the gas-phase dissociative electron attachment e⁻ + GaMe3(PH3) → GaMe3⁻ + PH3 was studied in CCSD(T)//ωB97X-D3(BJ) (remark: not checked against measurements), where its thermodynamic energy threshold E$_{thr}$ at 0 K equals 0.41 eV.
the aqueous cleavage of the Si-H bond of Si(SiH3)(OH)2-H (a cluster model of silicon) by OH⁻ (3 further explicit waters, etchant at 1 mol/L, associative path) was studied in r²SCAN-D4/SMD//B3LYP-D4 (remark: this method missed its lab check), where its G(product complex) − G(separated reactants) at 25 °C equals -108.8 kJ mol⁻¹.
Within PBE0-D3(BJ)/SMD//B3LYP-D4 with no outer waters and a literature proton hydration energy, the aqueous protolytic equilibrium [Co(HO$_{2}$)(H$_{2}$O)$_{5}$]²⁺ ⇄ [Co(O$_{2}$)(H$_{2}$O)$_{5}$]⁺ + H⁺ (ligand, in any protonation state: peroxide) (remark: the same calculation in ωB97M-V/SMD missed its lab check; the method's mean absolute error on like measurements is 4.1 log units; a ligand is largely a radical, so the oxidation state is only formal) is found to have a pK_a at 25 °C of -2.0.
the gas-phase reaction Ta(O)Et3 → Ta(O)HEt2 + C2H4 was studied in PBE0-D3(BJ)//ωB97M-V (remark: not checked against measurements; the saddle lies below the separated products), where its ΔH^‡(298 K), single step equals 126.1 kJ mol⁻¹.
The reaction CCTBA → C12H9Co2O6* + H* (by C-H scission; CCTBA = dicobalt hexacarbonyl tert-butylacetylene) on Ru(0001) (clean surface) (A = 1.01 nm², P = 10 Pa) was studied in transition-state theory on optB88-vdW//r²SCAN+rVV10 (remark: r2SCAN+rVV10 missed its lab check on sticking probabilities; the adsorbed molecule has a nearly broken bond), where its Arrhenius activation energy E$_{a}$ with the adsorbed state as initial state, T = 250 °C equals 0.18 eV and its log10 of the rate constant from the adsorbed state in s⁻¹ at 250 °C equals 11.9.
Within rev-vdW-DF2, an ordered monolayer of the thiol C12H26S (R-SH → RS* + H*, R = dodecyl, H* on a surface anion) on bare monoclinic WO3(001) (3.69 molecules per nm², 2 per cell) (remark: not checked against measurements; protons moved, so the layer isn't quite the equation's product) is found to have a grafting energy per molecule from the vapour onto the ungrafted surface (favourable when negative) of -1.84 eV and an areal reaction energy ΔE/A (uncoated surface and gas as reference, ΔE < 0 favorable) of -6.8 eV/nm².
the aqueous equilibrium [Cd(H2O)7]²⁺ + NH2OH ⇌ [Cd(NH2OH)(H2O)5]²⁺ + 2 H2O (ligand, in any protonation state: hydroxylamine) was studied in PBE0-D3(BJ)/SMD//B3LYP-D4 with 12 explicit outer waters (remark: the same calculation in ωB97M-V/SMD missed its lab check; the method's mean absolute error on like measurements is 2.2 log units), where its log10 of the complex formation constant at 25 °C equals 4.9.
Within rev-vdW-DF2//r²SCAN+rVV10, the reaction O-H* + HfCp(NMe2)3 → O-Hf(C5H5)(NMe2)2* + HNMe2 (HfCp(NMe2)3 = (cyclopentadienyl)tris(dimethylamido)hafnium) at a full inhibitor layer of butylamine (bound by BuNH2 + OH* → C4H10N* + H2O; 4.2 per nm²) on a-HfO$_{2}$ with an OH site density of 6.7 sites/nm² (1.19 nm² supercell) (remark: not checked against measurements; a higher saddle may lie on the way; from a constrained structure, not a true saddle; one patch of a glass that a learned potential made; the true top may be higher) is found to have a saddle-point energy relative to the isolated reactants of 2.49 eV, an activation barrier from the adsorbed state of 3.25 eV and an inhibitor-induced shift in transition-state energy (inhibited minus uninhibited surface, each at its best site) of 3.90 eV.
Within r²SCAN on r²SCAN+rVV10 geometries, the reaction Si-O + HF → Si-F + H-O of one molecule with one Si-O bond in PSG with a 1:8 P:Si atomic ratio (modeled as Si$_{32}$P$_{4}$O$_{74}$) (mean value for 3 representative bonds) (remark: the same calculation in r2SCAN+rVV10 missed its lab check on reaction energies; the glass is a bond-switching model) is found to have a reaction energy ΔE referenced to the isolated molecule and the bare glass, negative if favorable of 0.12 eV.
Within ωB97M(2) with measured sublimation enthalpies and rev-vdW-DF2's formation energy of the solid, the reaction 3 Ir(Me-amd)(CO)2(g) + 10 SiH3Cl(g) → Ir3Si5(s) + 3 CH3CHNCH3(g) + 5 SiCl2(g) + 3 HCN(g) + 6 CO(g) + 33/2 H2(g) (Me-amd: N,N'-dimethylacetamidinate) (remark: the same calculation in ωB97M-V missed its lab check) is found to have a 298 K reaction enthalpy of 9.63 eV.
Within PBEsol on HSE06 geometries, a Ti dopant on a Hf site ($\mathrm{Ti_{Hf}}$) in HZO (HfZrO$_{4}$) in No. 7 (polar orthorhombic phase, Hf and Zr in alternate (001) planes, charge -1, spin 1/2, about C1 symmetry, nucleus: Zr with 7 O at 2.05 to 2.25 Å, 3.42 Å from the atom with the most spin) (remark: hardly checked against measurements for such a metal; the isotropic part lacks core polarization) is found to have an anisotropic component (A∥ − A$_{iso}$)/2 of the ⁹¹Zr hyperfine tensor of 0.02 MHz.
Within B2GP-PLYP-D3(BJ)//ωB97X-D3(BJ), gaseous IrCp(PH3) (name: (cyclopentadienyl)(phosphine)iridium) (remark: not checked against measurements) is found to have a vertical IE of 6.35 eV, an adiabatic ionization energy of 6.12 eV, a vertical first electron affinity of 0.83 eV, an adiabatic electron affinity (AEA) of 1.09 eV and a vertical electron detachment energy of the anion of 1.33 eV.
Within LAK on r²SCAN geometries, an O atom (neighbours Ga at 1.85 Å (which has 5 O), In at 2.09 Å (5 O), In at 2.18 Å (6 O); 3.73 Å from the defect) at an O vacancy (charge +1; the missing O was bonded to 3 In; nearest metals In at 2.0 Å, In at 2.1 Å, In at 2.5 Å, Ga at 3.4 Å and In at 3.4 Å) in amorphous InGaO_x (In/Ga = 1/1) (remark: a learned potential made the glass; this form is never the stable one in HSE06) is found to have a s-projected atomic spin population (PAW sphere) of 0.004 electrons and an atomic p spin population (PAW sphere) of 0.046 electrons.
H2O adsorbed on a full inhibitor layer of butylphosphonic acid (bound by BuPO3H2 → PC4H10O3* + ½ H2; 5.4 per nm²) on Cu(111) (clean surface) (A = 1.48 nm², P = 10 Pa) was studied in transition-state theory on rev-vdW-DF2//r²SCAN+rVV10 (remark: r2SCAN+rVV10 missed its lab check on layers' densities and losses; includes a rearrangement of the surface), where its log10 θ$_{mol}$,eq (fractional, non-reactive) at 250 °C equals -13.9.
Within PBE0-D4//rev-vdW-DF2, solid Ti(C7H7)(C5H4Me) (C7H7 has SMILES C1=CC=C[CH-]C=C1) (hypothetical molecular crystal isostructural with its zirconium counterpart, space group P21/c, 4 formula units per primitive cell) (remark: the same calculation in rev-vdW-DF2 missed its lab check on differences between like compounds; melting and decomposition are ignored; this method overstates metal-organics' vapor pressures, on average over tenfold; a very soft mode may overstate the entropy and pressure) is found to have a log10 of the 25 °C saturation vapor pressure in Pa of 0.9, a log10 of the 50 °C saturation vapor pressure in Pa of 2.0, a log10 of the 100 °C saturation vapor pressure in Pa of 3.8, a log10 of the 150 °C saturation vapor pressure in Pa of 5.2 and a solid–vapour equilibrium temperature at 1 Torr of 325 K.
Within RPBE on r²SCAN geometries, a Ga dopant on a Ni site ($\mathrm{Ga_{Ni}}$) in nickel monoaluminide (NiAl) in No. 221 (remark: not checked against measurements) is found to have a Ga impurity formation energy, referenced to bulk Ga and bulk Ni of 1.77 eV.